Computed values

With SOGGA11, we obtain for cubic intermetallic CdPdNiIn (F-43m) a minimum optical phonon frequency ω_min at the Γ point (imaginary modes negative) of 101.5 cm-1.
Calculations on tetragonal magnesium zinc telluride (MgZnTe2) (I-42d) (+0.5% biaxial strain in the (110) plane) with PET-OMAD-S (machine-learned potential) yield a minimum optical phonon frequency ω_min at the Γ point (imaginary modes negative) of 50.95 cm-1.
Calculations on Sc2Rh4ZnGa (P4/mmm) with MACE-MPA-0 (machine-learned potential) yield a minimum optical phonon frequency ω_min at the Γ point (imaginary modes negative) of 113.3 cm-1.
With DFT-PBEsol, we obtain for orthorhombic Zn3BeS2Se2 (Cmm2) (+0.5% biaxial strain in the (001) plane) a minimum optical phonon frequency ω_min at the Γ point (imaginary modes negative) of 78.59 cm-1, an average high-frequency dielectric constant of 6.460 and a direction-averaged n(0) of 2.542.
With DFT-r2SCAN, we obtain for tetragonal indium gallium phosphide (InGa2P3) (I-4m2) (+2.4% biaxial strain in the (001) plane) a minimum optical phonon frequency ω_min at the Γ point (imaginary modes negative) of 79.26 cm-1, an isotropic average of the lattice thermal conductivity tensor at 300 K of 45.48 W m-1 K-1, a κL perpendicular to c at 300 K of 51.67 W m-1 K-1 and an average κL at 300 K (isotopically pure) of 47.15 W m-1 K-1.
Calculations on AlB2-type NbB2 (P6/mmm) (+1.2% shear strain between [11-20] and [0001]) with MACE-MPA-0 (machine-learned potential) yield a minimum optical phonon frequency ω_min at the Γ point (imaginary modes negative) of 351.7 cm-1.
Calculations on CdI2-type VI2 (+3% uniaxial strain along [1-100], other dimensions held) with DFT (LDA) yield a minimum optical phonon frequency ω_min at the Γ point (imaginary modes negative) of 93.68 cm-1.
Calculations on rhombohedral intermetallic Ta2CoAl3 (R-3m) with DFT-PBEsol yield a minimum optical phonon frequency ω_min at the Γ point (imaginary modes negative) of 106.3 cm-1, a basal-plane ρe-ph at 300 K of 39.69 μΩ-cm, a phonon-limited electrical resistivity ρc at 300 K of 32.34 μΩ-cm, a λep of 0.379 and a conduction-electron mean free path at 300 K of 3.784 nm.
With DFT-r2SCAN, we obtain for Ti2Co3NiAl6 (I4mm) (at 3 GPa) a minimum optical phonon frequency ω_min at the Γ point (imaginary modes negative) of 160.4 cm-1.
Calculations on hexagonal yttrium nickel silicide (YNiSi) (P-6m2) with DFT-PBEsol yield a minimum optical phonon frequency ω_min at the Γ point (imaginary modes negative) of 161.1 cm-1.
Calculations on PdSbAs (Pmn21) (+1.6% biaxial strain in the (001) plane) with optB88-vdW yield a minimum optical phonon frequency ω_min at the Γ point (imaginary modes negative) of 75.99 cm-1.
Calculations on tetragonal Pb5S4Te (I-4m2) with DFT-HSE06 yield a minimum optical phonon frequency ω_min at the Γ point (imaginary modes negative) of -39.49 cm-1.
Calculations on orthorhombic intermetallic BaCdSn (Imm2) with PET-OMat-S (machine-learned potential) yield a minimum optical phonon frequency ω_min at the Γ point (imaginary modes negative) of 50.56 cm-1.
Calculations on cubic palladium tin telluride (PdSnTe) (F-43m) with SevenNet-l3i5 (machine-learned potential) yield a minimum optical phonon frequency ω_min at the Γ point (imaginary modes negative) of 43.21 cm-1.
With vdW-DF2, we obtain for monoclinic barium silver arsenide (Ba4AgAs) (P2/m) a minimum optical phonon frequency ω_min at the Γ point (imaginary modes negative) of 11.11 cm-1.
With MACE-MPA-0 (machine-learned potential), we obtain for monoclinic Cd4ZnSSeTe3 (Cm) (on the lattice of Mg4ZnSSeTe3) a minimum optical phonon frequency ω_min at the Γ point (imaginary modes negative) of 30.66 cm-1.
With DFT-PBEsol, we obtain for monoclinic Al2Ga2AsSb3 (Cm) (on the lattice of Ga2Al2PSb3) a minimum optical phonon frequency ω_min at the Γ point (imaginary modes negative) of 42.62 cm-1.
Calculations on trigonal Ga3SbN3As (P3m1) (on the lattice of Ga3AlN3As) with DFT-PBEsol yield a minimum optical phonon frequency ω_min at the Γ point (imaginary modes negative) of -74.05 cm-1.
With DFT-PBEsol, we obtain for tetragonal Zn2La2PSbO2 (P4mm) (+3% uniaxial strain along [100], other dimensions held) (remark: doubtful) a minimum optical phonon frequency ω_min at the Γ point (imaginary modes negative) of 53.64 cm-1.
With DFT-HSE06, we obtain for hexagonal rubidium potassium mercury phosphide (RbKHgP) (P63mc) a minimum optical phonon frequency ω_min at the Γ point (imaginary modes negative) of -89.67 cm-1.
With DFT (LDA), we obtain for hexagonal barium calcium selenide (BaCaSe2) (P63/mmc) a minimum optical phonon frequency ω_min at the Γ point (imaginary modes negative) of 58.29 cm-1.
Calculations on rhombohedral lead cadmium tin sulfide (Pb3CdSnS5) (R3m) (-0.5% uniaxial strain along [0001]) with DFT-r2SCAN yield a minimum optical phonon frequency ω_min at the Γ point (imaginary modes negative) of 25.52 cm-1.
With r2SCAN+D3(BJ)-ATM, we obtain for rhombohedral LuCsTeSe (R3m) a minimum optical phonon frequency ω_min at the Γ point (imaginary modes negative) of 53.90 cm-1, an average high-frequency dielectric constant of 5.658, a direction-averaged n(0) of 2.379 and a birefringence (ne − no) of -0.224.
Calculations on LiAgGa2S4 (I-42m) (+1.2% biaxial strain in the (001) plane) with DFT-HSE06 yield a minimum optical phonon frequency ω_min at the Γ point (imaginary modes negative) of 63.74 cm-1.
With MACE-MPA-0 (machine-learned potential), we obtain for MgZr3N4 (I4/mmm) a minimum optical phonon frequency ω_min at the Γ point (imaginary modes negative) of 143.6 cm-1.
With PET-MAD-S 1.6 (machine-learned potential), we obtain for Ge7C (Amm2) (+1.6% biaxial strain in the (001) plane, other dimensions held) a minimum optical phonon frequency ω_min at the Γ point (imaginary modes negative) of 65.89 cm-1.
With DFT-HSE06, we obtain for monoclinic Rb4HClBr2 (P2/m) a minimum optical phonon frequency ω_min at the Γ point (imaginary modes negative) of 35.42 cm-1.
Calculations on Rb2SrCdCl6 (Fm-3m) with DFT-r2SCAN yield a minimum optical phonon frequency ω_min at the Γ point (imaginary modes negative) of -56.01 cm-1, an average high-frequency dielectric constant of 2.607, a direction-averaged n(0) of 1.615 and a birefringence (ne − no) of 0.000.
Calculations on orthorhombic intermetallic Zr5Al (Cmmm) with DFT-r2SCAN yield a minimum optical phonon frequency ω_min at the Γ point (imaginary modes negative) of 99.81 cm-1.
Calculations on orthorhombic beryllium cadmium zinc selenide (BeCdZn2Se4) (Pmm2) with PET-OMat-S (machine-learned potential) yield a minimum optical phonon frequency ω_min at the Γ point (imaginary modes negative) of 46.68 cm-1, an isotropic average of the lattice thermal conductivity tensor at 300 K of 6.976 W m-1 K-1 and an average κL at 300 K (isotopically pure) of 7.210 W m-1 K-1.
With PET-OMat-S (machine-learned potential), we obtain for monoclinic intermetallic ScHfZr3 (Cm) (+2.4% biaxial strain in the (001) plane, other dimensions held) a minimum optical phonon frequency ω_min at the Γ point (imaginary modes negative) of 80.84 cm-1.
Calculations on tetragonal intermetallic Y2PdAg (P4/mmm) (+2% biaxial strain in the (110) plane, other dimensions held) with PET-OMat-S (machine-learned potential) yield a minimum optical phonon frequency ω_min at the Γ point (imaginary modes negative) of 67.72 cm-1.